Simulation summary

| Compound | Symmetry | Case | Theory | Remark | Result |
|---|---|---|---|---|---|
| AlN (aluminum nitride) | P63mc | wurtzite-type, stretched along [2-1-10] with transverse and shear stresses relaxed to zero | HSE06 on r2SCAN geometries | on a coarse k-mesh that may miss the band edges | bandgap at the r2SCAN peak stress 4.26 eV |
| VSi2 (vanadium disilicide) | P6222 | freestanding 0.46-nm-diameter nanowire oriented along the [2-1-10] direction, 6 atoms/cell, cell formula V2Si4 | RPBE on rescaled r2SCAN geometries | its moments gain little, and may vanish with more k-points | largest local magnetic moment on any atom 1.45 μ_B; minimum atomic magnetic moment m_min (negative when opposite to the largest moment) -1.45 μ_B; Σμ_i over all atoms in the 6-atom cell 0.00 μ_B |
| dimethylaluminium chloride adsorbed on adsorbate-free Ru(0001) | - | associative (non-dissociative) adsorption at 0.99 nm⁻² | r2SCAN+rVV10 | at best metastable, as a reacted form is lower in r2SCAN+rVV10 | shortest interfacial Al-Ru bond, adsorbate Al to substrate Ru 2.51 Å; shortest interfacial Cl-Ru bond, adsorbate Cl to substrate Ru 2.54 Å; shortest interfacial C-Ru bond, adsorbate C to substrate Ru 2.53 Å; maximum change in Al–Cl bond length upon adsorption 0.116 Å; maximum change in Al–C bond length upon adsorption 0.063 Å; maximum change in C–H bond length upon adsorption 0.014 Å |
| amorphous Ga2O3 | - | O atom (bonded to 3 Ga; 3.08 Å from the defect) at an O vacancy holding one H (charge -1; as H on metal; the missing O was bonded to 3 Ga; nearest metals Ga at 1.8 Å, Ga at 1.9 Å, Ga at 2.4 Å, Ga at 3.3 Å and Ga at 3.6 Å) | HSE06 on r2SCAN geometries | such values missed their lab check; a learned potential made the glass; metals trap two of the electrons, and in HSE06 such forms are almost never as stable as charge +1 | ¹⁷O quadrupolar coupling constant C_Q 6.35 MHz |